Computed values

At the HSE level, a Nb_Ta^0 center (site 1 of 2) in HfTa2Nb5N8 (P1) (32-atom supercell) shows a mean density of states in a window of roughly ±0.4 eV centred on E_F of 0.209 states/eV per atom.
At the HSE level, a V_Sc^0 center (11-fold site) in Sc6CuTe2 (P-62m) (27-atom supercell) shows a mean density of states in a window of roughly ±0.4 eV centred on E_F of 0.763 states/eV per atom.
At the GGA-PBEsol level, Sn substituting for In (site 2 of 4) in In4N3P (P3m1) (1 in 16) shows a mean density of states in a window of roughly ±0.4 eV centred on E_F of 0.112 states/eV per atom.
According to r²SCAN, Cu2CoGeO5 (C2/m) (remark: doubtful) has a mean density of states in a window of roughly ±0.4 eV centred on E_F of 0.365 states/eV per atom and a spin polarization around the Fermi energy of -34.14 %.
At the GGA-PBEsol level, a N_i^0 center in Sc4InC2S (P-6m2) (32-atom supercell) shows a mean density of states in a window of roughly ±0.4 eV centred on E_F of 0.338 states/eV per atom.
At the r2SCAN+SOC level, a Cu_Ir center (next to 11 Ir and 1 W) in WIr8 (I4/mmm) (1/24 substitution) shows a mean density of states in a window of roughly ±0.4 eV centred on E_F of 0.758 states/eV per atom.
According to r²SCAN, Zr substituting for La in La3Se4 (I-43d) (1 in 12) has a mean density of states in a window of roughly ±0.4 eV centred on E_F of 0.542 states/eV per atom.
At the HSE level, a He_i^0 center in Ta2NbMoB4 (Amm2) (24-atom supercell) shows a mean density of states in a window of roughly ±0.4 eV centred on E_F of 0.282 states/eV per atom.
According to GGA-PBEsol, a V_Hf^0 center (6-fold site) in Hf2Pd (Fd-3m) (24-atom supercell) has a mean density of states in a window of roughly ±0.4 eV centred on E_F of 1.186 states/eV per atom.
At the HISS level, a Ti_Nb center in HfNb2C3 (P-3m1) (1/8 substitution) shows a mean density of states in a window of roughly ±0.4 eV centred on E_F of 0.207 states/eV per atom.
At the mBEEF level, a Hf_Sc center in ScAg3Al2 (P63/mmc) (1/6 substitution) shows a mean density of states in a window of roughly ±0.4 eV centred on E_F of 0.364 states/eV per atom.
At the SCAN level, CoPtNi2Al4 (I4/mmm) shows a mean density of states in a window of roughly ±0.4 eV centred on E_F of 0.324 states/eV per atom, a spin polarization around the Fermi energy of -1.25 % and a max. atomic spin moment m_s of 1.387 μB.